Simulation summary

Compound; Space group; System; Method; Remark; Result
amorphous SiO2 slab bearing 4.1 OH per square nanometer of surface; -; "band of the Si-O stretch of OH bonded to Si (the higher in wavenumber of 2 such; one mode per cell) at the reacting site before the step O-H* + O-HfCl3* → (O)2HfCl2* + HCl (earlier: HfCl4 binds at O-H and loses Cl as HCl), cell covering 1.5 square nanometres"; rev-vdW-DF2; "such values missed their lab check in r2SCAN+rVV10; one small patch, and a learned potential made the glass"; harm. freq. 1030 cm^-1
monoclinic hafnia; No. 14; Si-W pair (Si_Hf–W_Hf), spin state with total moment 0 μB for defect charge +2 and 1 μB for defect charge +1; r²SCAN; "the host also self-traps holes; such values missed their lab check"; FWHM at 0 K of the luminescence from hole capture by a centre of charge +1 0.51 eV